Simulation summary

Calculations on Y5Co2Cu (I4/mcm) with r2SCAN yield an absolute value of the nuclear quadrupole coupling constant of copper of 5.49 MHz and a highest NQR transition frequency for Cu of 2.76 MHz.
Calculations on CoRuGa2 (No. 123) with r2SCAN yield an absolute value of the nuclear quadrupole coupling constant of ruthenium of 19.9 MHz, a highest NQR transition frequency for Ru of 5.59 MHz, a zz component of the Ga electric-field-gradient tensor in its principal axis system of 0.29 ×10²¹ V/m², a quadrupole asymmetry parameter for gallium of 0.91, an absolute value of the nuclear quadrupole coupling constant of gallium of 1.18 MHz and a highest NQR transition frequency for Ga of 0.668 MHz.
Calculations on SrZnAsBr (R-3m) with r²SCAN+rVV10 yield an absolute value of the nuclear quadrupole coupling constant of zinc of 0.392 MHz, a highest NQR transition frequency for Zn of 0.117 MHz, a zz component of the As electric-field-gradient tensor in its principal axis system of -4.66 ×10²¹ V/m², a quadrupole asymmetry parameter for arsenic of 0.00, an absolute value of the nuclear quadrupole coupling constant of arsenic of 35.0 MHz and a highest NQR transition frequency for As of 17.5 MHz.
Calculations on Zr6ZnAs2 (P-62m) with r2SCAN yield an absolute value of the nuclear quadrupole coupling constant of arsenic of 14.3 MHz and a highest NQR transition frequency for As of 7.17 MHz.
Calculations on NiTiMoO6 (No. 102) with r²SCAN+U yield an absolute value of the nuclear quadrupole coupling constant of titanium of 2.14 MHz, a highest NQR transition frequency for Ti of 0.458 MHz, a zz component of the Mo electric-field-gradient tensor in its principal axis system of -2.17 ×10²¹ V/m², a quadrupole asymmetry parameter for molybdenum of 0.10, an absolute value of the nuclear quadrupole coupling constant of molybdenum of 1.16 MHz and a highest NQR transition frequency for Mo of 0.346 MHz.
Calculations on BaSrO2 (No. 123) with r2SCAN yield an absolute value of the nuclear quadrupole coupling constant of strontium of 1.26 MHz and a highest NQR transition frequency for Sr of 0.210 MHz.
With r2SCAN, we obtain for CaAg10Al2 (No. 69) an absolute value of the nuclear quadrupole coupling constant of aluminum of 3.03 MHz and a highest NQR transition frequency for Al of 0.898 MHz.
Calculations on LaNiF7 (P21/c) with r²SCAN+U yield an absolute value of the nuclear quadrupole coupling constant of nickel of 1.25 MHz and a highest NQR transition frequency for Ni of 0.638 MHz.
Calculations on CaV(PO4)2 (No. 12) with r²SCAN+U yield an absolute value of the nuclear quadrupole coupling constant of vanadium of 6.66 MHz, a highest NQR transition frequency for V of 1.31 MHz, a zz component of the P electric-field-gradient tensor in its principal axis system of -3.19 ×10²¹ V/m² and a quadrupole asymmetry parameter for phosphorus of 0.71.
With r2SCAN, we obtain for SrMg3In (P21/m) an absolute value of the nuclear quadrupole coupling constant of indium of 84.8 MHz and a highest NQR transition frequency for In of 13.4 MHz.
Calculations on Mo3Cr2MnB4 (No. 38) with r2SCAN yield an absolute value of the nuclear quadrupole coupling constant of manganese of 6.63 MHz and a highest NQR transition frequency for Mn of 1.77 MHz.
With r²SCAN+rVV10, we obtain for BaCuBr3 (No. 14) an absolute value of the nuclear quadrupole coupling constant of copper of 21.8 MHz and a highest NQR transition frequency for Cu of 11.6 MHz.
Calculations on Zr3NiPt2ZnAl2 (No. 38) with r2SCAN yield an absolute value of the nuclear quadrupole coupling constant of zinc of 4.26 MHz, a highest NQR transition frequency for Zn of 1.15 MHz, a zz component of the Al electric-field-gradient tensor in its principal axis system of -0.68 ×10²¹ V/m², a quadrupole asymmetry parameter for aluminum of 0.57, an absolute value of the nuclear quadrupole coupling constant of aluminum of 2.41 MHz and a highest NQR transition frequency for Al of 0.685 MHz.
With r²SCAN+rVV10, we obtain for KHgIBr2 (No. 11) an absolute value of the nuclear quadrupole coupling constant of iodine of 1022 MHz and a highest NQR transition frequency for I of 306 MHz.
Calculations on Fr2Cu2TiS4 (No. 132) with r²SCAN+rVV10 yield an absolute value of the nuclear quadrupole coupling constant of sulfur of 8.52 MHz and a highest NQR transition frequency for S of 4.43 MHz.
With r2SCAN, we obtain for K2HfGe2O7 (No. 15) an absolute value of the nuclear quadrupole coupling constant of hafnium of 636 MHz, a highest NQR transition frequency for Hf of 122 MHz, a zz component of the Ge electric-field-gradient tensor in its principal axis system of 6.91 ×10²¹ V/m², a quadrupole asymmetry parameter for germanium of 0.32, an absolute value of the nuclear quadrupole coupling constant of germanium of 32.8 MHz and a highest NQR transition frequency for Ge of 5.41 MHz.